Calculated properties

According to DFT-r2SCAN, a single ruthenium impurity atom in tetragonal Mn7Pd9 in I4/mmm (remark: it replaces Pd; with a chemical potential of -0.35 eV for the replaced atom) has a heat of solution with respect to the pure elemental solute of 1.03 eV.
At the DFT-r2SCAN level, a single aluminum impurity atom in tetragonal V3S in P4_2/nbc (remark: it replaces S; with a chemical potential of -2.64 eV for the replaced atom) shows a heat of solution with respect to the pure elemental solute of -0.34 eV.
According to DFT-r2SCAN, a single silicon impurity atom in rhombohedral Ca2RhCu3 in R-3m (remark: it replaces Cu; with a chemical potential of -0.16 eV for the replaced atom) has a heat of solution with respect to the pure elemental solute of -1.00 eV.
At the DFT-r2SCAN level, a single niobium impurity atom in white tin (Sn) (remark: it replaces Sn) shows a heat of solution with respect to the pure elemental solute of 1.51 eV, a misfit volume ΔV of -6.1 Å³ per solute atom, a μ_solute of 1.0 Bohr magnetons and a strongest solute–vacancy binding energy among neighboring sites of -0.16 eV.
At the DFT-r2SCAN level, a single copper impurity atom in orthorhombic CoSe2 in Pnnm (remark: it replaces Co; with a chemical potential of -1.01 eV for the replaced atom) shows a heat of solution with respect to the pure elemental solute of -0.19 eV.
At the DFT-r2SCAN level, a single molybdenum impurity atom in α-Pt2Si (remark: it replaces Pt; with a chemical potential of -0.92 eV for the replaced atom) shows a heat of solution with respect to the pure elemental solute of 0.71 eV.
At the DFT-r2SCAN level, a dilute Bi solute in theta-CuAl2 in I4/mcm (remark: it replaces Al; with a chemical potential of 0.0 eV for the replaced atom) shows a heat of solution with respect to the pure elemental solute of 1.63 eV.
According to DFT-r2SCAN, dilute B at the Si position in triclinic ordered TiGe0.25Si1.75 in P-1 (remark: with a chemical potential of -0.05 eV for the replaced atom) has a heat of solution with respect to the pure elemental solute of 0.37 eV.
At the DFT-r2SCAN level, a single copper impurity atom in orthorhombic Hf3AlN in Cmcm (remark: it replaces Al; with a chemical potential of -1.05 eV for the replaced atom) shows a heat of solution with respect to the pure elemental solute of -0.27 eV.
According to DFT-r2SCAN, a single selenium impurity atom in B2 FeRh in Pm-3m (remark: it replaces Fe; with a chemical potential of -0.46 eV for the replaced atom) has a heat of solution with respect to the pure elemental solute of 0.83 eV.
According to DFT-r2SCAN, a single rhodium impurity atom in orthorhombic Cu2GeSe3 (remark: it replaces Ge; with a chemical potential of 0.0 eV for the replaced atom) has a heat of solution with respect to the pure elemental solute of 0.34 eV.
According to DFT-r2SCAN, a single palladium impurity atom in monoclinic ordered TiGe0.25Si0.75 in P2_1/m (remark: it replaces Ti; with a chemical potential of -1.33 eV for the replaced atom) has a heat of solution with respect to the pure elemental solute of 0.59 eV.
According to DFT-r2SCAN, a single sulfur impurity atom in Cu3Au-type Ni3Pt (remark: it replaces Pt; with a chemical potential of -0.36 eV for the replaced atom) has a heat of solution with respect to the pure elemental solute of 0.43 eV.
At the DFT-r2SCAN level, a single nickel impurity atom in MnP-type PdGe (remark: it replaces Pd; with a chemical potential of -0.84 eV for the replaced atom) shows a heat of solution with respect to the pure elemental solute of -0.33 eV.
At the DFT-r2SCAN level, dilute B at the Si position in epsilon-FeSi (remark: with a chemical potential of -0.4 eV for the replaced atom) shows a heat of solution with respect to the pure elemental solute of 0.87 eV.
According to DFT-r2SCAN, a single arsenic impurity atom in alpha-Ta5Si3 (remark: it replaces Si; with a chemical potential of -1.54 eV for the replaced atom) has a heat of solution with respect to the pure elemental solute of -0.82 eV.